Calculated properties

When CuInTi [Cmcm] is calculated with r2SCAN, from the optical spectrum, the Drude plasma frequency is 2.58 eV. When S$_6$Y$_5$ [C2/m] is calculated with r2SCAN+rVV10, from the optical spectrum, the Drude plasma frequency is 4.46 eV.